At the AM05 level, the (11-20) surface of Fe2Co2Ni (space group R3m) (3.7 Å film) shows a calculated bandgap energy of 0.0 eV.

According to HISS, the (10-10) face of potassium copper antimonide (K₅CuSb₂) (space group R-3m) (6.8 Å film) has a calculated bandgap energy of 0.0 eV.

According to GGA-PBEsol, the (10-10) face of yttrium palladium zinc germanide (Y₃PdZn₃Ge₂) (space group P-62m) (17.8 Å film) has a calculated bandgap energy of 0.0 eV.

According to HSE, the (100) face of TaNi₄Ga intermetallic (space group C2/m) (8.5 Å film) has a calculated bandgap energy of 0.0 eV.

According to HSE12s, the (11-20) face of lithium titanium nitride (Li₂TiN₂) (space group P-3m1) (6.1 Å film) has a calculated bandgap energy of 2.8 eV.

According to HSE, CdHg2Se2Te (space group Cmc21) has a calculated bandgap energy of 0.4 eV.

At the HSE level, tungsten nickel phosphide (WNiP) (space group P-62m) shows a calculated bandgap energy of 0.0 eV.

At the r²SCAN level, NpBr3 (space group P63/m) shows a calculated bandgap energy of 1.3 eV.